Computed values

HfO2 (amorphous, surface OH: 6.7 nm⁻²), band of the O-H stretch of weakly hydrogen-bonded OH bonded to two Hf (the lower in wavenumber of 2 such; one mode per cell) at the reacting site after the step O-H* + HfCl4 → O-HfCl3* + HCl, 1.2 nm² cell by r²SCAN+rVV10 (remark: such values missed their lab check in r2SCAN+rVV10; one small patch, and a learned potential made the glass; the product may have lower forms; rough for a hydrogen-bonded group) => anharmonic wavenumber estimated from a Morse potential 3470 1/cm
cubic AsGa, Ir interstitial (Ir(i)), charge +2, spin 1/2, about Cs symmetry, nucleus: Ga with 1 Ir at 2.43 Å, 3 As at 2.66 to 2.74 Å and 3 Ga at 2.67 to 2.70 Å, part of the defect, 2.43 Å from the atom with the most spin by PBEsol on HSE06 geometries (remark: the isotropic part lacks core polarization) => isotropic hyperfine parameter a(⁶⁹Ga) -20.2 MHz, Ga-69 dipolar hyperfine constant A_dip (A∥ = A_iso + 2A_dip) 1.91 MHz
the aqueous oxidation of the Ge-Si bond of Ge(OH)-Si at a corner of a ten-atom cage cut from silicon and capped with H, as on a (111) face, with Si elsewhere (a cluster model of SiGe) by peracetic acid, 3 further explicit waters, etchant at 1 mol/L, an alternative to the lowest path found, multistep oxidation by ωB97M-V/C-PCM//B3LYP-D4 (remark: this method missed its lab check; ωB97M-V's barriers for Ge and SiGe are far above those from measured etch rates) => Gibbs energy of activation at 25 °C taken as the largest increase from the reactants or any preceding minimum 83.6 kJ mol⁻¹
gaseous BCl(AsH3), name: (arsine)chloroboron by binary-encounter-Bethe (BEB) theory on G0W0 levels//ωB97X-D3(BJ) (remark: this method missed its lab check) => maximum total electron-impact ionization cross section 11.0 Å²
amorphous 2:1:3 indium-gallium-zinc oxide, O atom (neighbours Ga at 1.93 Å (which has 4 O), Zn at 1.97 Å (4 O), Ga at 2.01 Å (5 O), Zn at 2.19 Å (5 O)), defect-free, quenched sample 2, 1 eV broadening, energy scale calibrated to ZnO's measured peak by r²SCAN with a full core hole (remark: not checked against measurements; a learned potential made the glass) => O K-edge XANES peak height (absolute cross section, peak 1 of 2) 1.77 Mb, O K-edge absorption cross section at the 2nd of 2 peaks 0.70 Mb
interstitial Ir in amorphous In2O3, charge -1, mean over cells by DD-PBE0 on r²SCAN geometries (remark: not checked against measurements; a learned potential made the glass; charge or spin leaves the guest in some cells; an electronic state is unsure; a lower path may be missing) => diffusion barrier for 10 Å of travel starting at the global-minimum site 3.14 eV
hydroxylated m-ZrO2(-111) at a bridging OH coverage of 4.5 nm⁻², F atom (bonded to C; one of 7 alike) of intact adsorbed octafluorocyclobutane, coverage 0.75 per nm² by r²SCAN on r²SCAN+rVV10 geometries => initial-state Bader charge of F (no core hole) -0.65 e, Bader charge on F in the core-hole state, including the charge of the hole 0.08 e, screening electrons gained by the adsorbate with the core hole (Bader count, which overstates charge transfer) 0.06, range of initial-state F 1s core-level shifts among like atoms (max − min) 0.26 eV
Pt(111) with adsorbed cyclo-CH2CH2CHCHCH2CHCHCH by optB88-vdW//rev-vdW-DF2 (remark: the same calculation in rev-vdW-DF2 missed its lab check) => E_form using CH4 gas and H2 gas as references 6.16 eV